Simulation summary

* InGaAs2 in P3m1: HSE06 hybrid DFT calculated band gap 0.41 eV [measured: Ga0.5In0.5As (alloy, F-43m): band gap 0.81 eV]
* CdZn₂Te₃ in I-4m2, tetragonal, shear strain of +3% between the [001] and [110] directions: GGA-PBEsol lowest q = 0 optical phonon frequency ν_opt (minus sign if imaginary) 38.28 cm-1
* HgZn₅Se₂Te₄ in P3m1, trigonal: PET-OMat-S (machine-learned potential) (remark: without LO-TO splitting) highest Γ-point phonon frequency 213 cm-1
* HfSiO₄ in P4/mmm, tetragonal: HSE06 hybrid DFT calculated band gap 1.41 eV [measured: HfSiO4 (amorphous): band gap 6.0 eV]